[HfCl2(OH)4]²⁻ dissolved in water, octahedrally coordinated, singlet spin state
functional: B3LYP-D4/C-PCM with no outer waters
O-H bond length of the most positive H: 0.967 Å
zero-point energy: 131.5 kJ/mol
coordination number of Hf: 6

[Bi(H2O)8]³⁺ dissolved in water, singlet, square-antiprismatic coordination
functional: B3LYP-D4/C-PCM with no outer waters
O-H bond length of the most positive H: 0.972 Å
zero-point energy: 506.8 kJ/mol
harmonic wavenumber of the symmetric stretch of the bonds to Bi: 307 cm-1
coordination number of Bi: 8

[Ga(C2H8N2)2(H2O)2]³⁺ dissolved in water, octahedral, singlet, ligand bound by 4 amine N; ligand, in any protonation state: ethylenediamine
functional: B3LYP-D4/C-PCM with no outer waters
O-H bond length of the most positive H: 0.973 Å
zero-point energy: 746.3 kJ/mol
coordination number of Ga: 6

AuCl(OH)⁻ (aq), linear singlet complex
functional: B3LYP-D4/C-PCM with no outer waters
O-H bond length of the most positive H: 0.969 Å
zero-point energy: 34.0 kJ/mol
coordination number of Au: 2

[CoCl5(H2O)]²⁻ dissolved in water, octahedrally coordinated, singlet spin state
functional: B3LYP-D4/C-PCM with no outer waters
remark: a closed shell was kept, though an open one is lower; a species may have a lower form
O-H bond length of the most positive H: 0.976 Å
zero-point energy: 82.2 kJ/mol
coordination number of Co: 6

[MnF(OH)(H2O)4] in aqueous solution, octahedrally coordinated, sextet spin state
functional: B3LYP-D4/C-PCM with no outer waters
O-H bond length of the most positive H: 0.970 Å
zero-point energy: 280.8 kJ/mol
coordination number of Mn: 6

[Cu(HSO4)(H2O)3] in aqueous solution, distorted seesaw, singlet, ligand bound by 1 sulfuryl O, protonated at sulfuryl O; ligand, in any protonation state: sulfate
functional: B3LYP-D4/C-PCM with no outer waters
O-H bond length of the most positive H: 0.971 Å
zero-point energy: 268.1 kJ/mol
coordination number of Cu: 4

aqueous [Zn(CH3S)(H2O)4]⁺, distorted trigonal bipyramidal, singlet, ligand bound by 1 thiol S; ligand, in any protonation state: methanethiolate
functional: B3LYP-D4/C-PCM with no outer waters
O-H bond length of the most positive H: 0.972 Å
zero-point energy: 358.0 kJ/mol
coordination number of Zn: 5

[CoF3(OH)]²⁻ dissolved in water, tetrahedral, quartet
functional: B3LYP-D4/C-PCM with no outer waters
O-H bond length of the most positive H: 0.968 Å
zero-point energy: 41.0 kJ/mol
coordination number of Co: 4

[Ce(C2H3O2)2(H2O)6]⁺ dissolved in water, capped square antiprismatic, doublet, ligand bound by 3 carboxyl O; ligand, in any protonation state: acetate
functional: B3LYP-D4/C-PCM with no outer waters
O-H bond length of the most positive H: 0.970 Å
zero-point energy: 640.7 kJ/mol
coordination number of Ce: 9

[Sn(C2H4O7P2)(H2O)2]²⁻ dissolved in water, distorted seesaw, singlet, ligand bound by 2 phosphoryl O, protonated at alcohol O; ligand, in any protonation state: 1-hydroxyethane-1,1-diphosphonate
functional: B3LYP-D4/C-PCM with no outer waters
O-H bond length of the most positive H: 0.970 Å
zero-point energy: 352.1 kJ/mol
coordination number of Sn: 4

[FeF3(H2O)3] in aqueous solution, octahedrally coordinated, sextet spin state
functional: B3LYP-D4/C-PCM with no outer waters
O-H bond length of the most positive H: 0.972 Å
zero-point energy: 207.5 kJ/mol
coordination number of Fe: 6